Calculated properties

hexagonal Mg3Rh2PdIn3 (space group P-62m, #189)
functional: GGA-PBEsol
electrical resistivity at 300 K: 16 uOhm cm